an adlayer of TaCp on Si-terminated TaSi2(10-12) (1.53 nm² cell) was studied in RPBE//rev-vdW-DF2 (remark: not checked against measurements; the surface itself rearranges), where its adsorbate formation energy averaged over the layer, 2.0 nm⁻², with chemical potentials set by Ta(s), CH<sub>4</sub>(g) and H<sub>2</sub>(g) equals 5.02 eV, its adsorbate formation energy averaged over the layer, 2.6 nm⁻², with chemical potentials set by Ta(s), CH<sub>4</sub>(g) and H<sub>2</sub>(g) equals 5.26 eV, its adsorbate formation energy averaged over the layer, 3.3 nm⁻², with chemical potentials set by Ta(s), CH<sub>4</sub>(g) and H<sub>2</sub>(g) equals 5.63 eV and its adsorbate formation energy averaged over the layer, 3.9 nm⁻², with chemical potentials set by Ta(s), CH<sub>4</sub>(g) and H<sub>2</sub>(g) equals 6.08 eV.